DFT results

| Formula | Symmetry | Case | Functional | Remark | Result |
|---|---|---|---|---|---|
| RuFe | Cmmm | - | LDA | - | total magnetic moment per atom 1.5 μB per atom |
| C15 CaPd2 | - | - | PET-OMat-S (machine-learned potential) | - | lowest zone-center optical phonon frequency (negative if imaginary) 64.43 cm^-1 |
| TeMoO6 | - | 2D sheet, +1.5% in-plane biaxial strain | GGA-PBEsol | doubtful | smallest first-neighbour distance of tellurium 1.764 Å |
| YSc4N5 | Immm | - | PET-OMAD-S (machine-learned potential) | without LO-TO splitting | highest optical phonon frequency at Γ 645 cm^-1 |
| ScGaN2 | Cm | under biaxial strain of -2.25% in the (001) plane, other dimensions fixed | LDA | - | average nearest-neighbour interatomic distance 1.940 Å; smallest first-neighbour distance of scandium 1.997 Å; longest Sc bond length in the first coordination shell 2.116 Å |
| Sc3Y3AlN7 | Cm | - | PW91 | - | calculated smallest valence-to-conduction band gap at the same k-point 0.960 eV |
| NbW | R-3m | - | r²SCAN | - | crystal density 13.24 g/cm3; average nearest-neighbour interatomic distance 2.803 Å; a-axis length 2.803 Å; cell parameter along the c axis 15.30 Å; avg. NN distance at the Nb site (12 neighbors) 2.911 Å |
| BaSrSnTiO6 | Pmm2 | - | LDA | - | calculated band gap Eg 3.0 eV |
| TiVMoSi6 | P2 | - | LDA | doubtful: it includes the strain energy of another functional's geometry | formation energy per atom -0.6 eV per atom |
| LuCuNBr | P3m1 | with the lattice vectors of LuCuNI | GGA-PBEsol | without LO-TO splitting | highest optical phonon frequency at Γ 587 cm^-1 |
| magnesium tin nitride | R-3m | - | PW91 | - | density of states N(E) averaged over approximately EF ± 0.2 eV 0.202 states/eV per atom; Fermi-surface average of vF 2.463 10⁵ m/s |
| BeZn3S4 | P3m1 | - | PBE0@PBE | - | calculated band gap Eg 4.6 eV |